HfZr3O8 in P1, +1.5% biaxial strain in the (001) plane / r2SCAN+rVV10 (remark: doubtful) / average electron effective mass: 1.86 mₑ
BaAu2HfTe4 in #23 / MS0 / average electron effective mass: 0.69 mₑ